compound	case	method	remark	result
methylated amorphous SiO2 (a model of SiOCH), with 2.8 Si-CH3 and 1.4 OH per nm², carrying the product of C-H* + RuO4 → C-(RuO4·H)*	reaction RuO2(OH)(μ-O)* + H2 → RuHO2(μ-O)* + H2O, 1.45 nm² cell	ωB97M-V//r²SCAN+rVV10	not checked against measurements; one patch of a glass that a learned potential made; the gaseous product is hardly bound there; the slab may have a lower form	reaction energy (from the separated reactants to the adsorbed products) 0.16 eV
the reaction H2O* → OH* + H* on Ru(10-15) precovered with 13.3 O per nm²	1.35 nm² cell	rev-vdW-DF2	not checked against measurements; the layer rearranges into a higher form than its reference, and a lower one may exist; the search may have missed a lower arrangement of the layer	reaction energy (each species adsorbed separately) 1.08 eV
W (110), bare	reaction HfCp2Cl2 → Hf(C5H5)2Cl* + Cl* (HfCp2Cl2 = dichlorobis(cyclopentadienyl)hafnium) at a full inhibitor layer of acetic acid (bound by AcOH → C2H3O2* + ½ H2; 7.4 per nm²), less one molecule per cell,, supercell area of 1.48 nm²	rev-vdW-DF2//r²SCAN+rVV10	not checked against measurements; a product has no bond to the surface, and might desorb; the inhibitors move aside, over an unknown barrier	reaction energy (from the separated reactants to the adsorbed products) 0.62 eV
CH$_3$OH(ads) → CH$_3$O(ads) + H(ads) on Rh(111) at a Cl precoverage of 6.0 nm⁻²	A = 1.01 nm²	r²SCAN+rVV10//rev-vdW-DF2	not checked against measurements; the slab's lower magnetic state isn't used	reaction energy (each species adsorbed separately) 0.48 eV
decomposition of surface-bound Mo(cyclo-CCHCHCHCHCH)(C$_6$H$_6$) to adsorbed Mo(C$_6$H$_6$) and adsorbed cyclo-CCHCHCHCHCH on molybdenum (321)	-	optB88-vdW//rev-vdW-DF2	this method puts whole depositions too far uphill	reaction energy (each species adsorbed separately) -0.11 eV
decomposition of the CuI adsorbate to Cu and I adatoms on copper (111)	-	rev-vdW-DF2	this method puts whole depositions too far uphill	reaction energy (each species adsorbed separately) 0.04 eV
SiCl$_2$I(ads) → SiClI(ads) + Cl(ads) on Si-terminated Mo$_3$Si(110)	-	rev-vdW-DF2	not checked against measurements	reaction energy (each species adsorbed separately) 0.13 eV
SrTiO$_3$(001) (tetragonal phase, SrO termination, no adsorbates)	etch step HF(g) → F (on 2 Sr) + H (on 1 O) (HF splitting its H-F bond, starting over Sr and O), cell area 1.21 nm²	r²SCAN+rVV10	not checked against measurements	reaction energy (from the separated reactants to the product) -2.31 eV